First-principles data

compound & space group & theory & lowest energy change on exchanging the positions of two dissimilar atoms [eV] \\
\hline
SnTe2 & P-3m1 & r2SCAN+rVV10 & 0.52 \\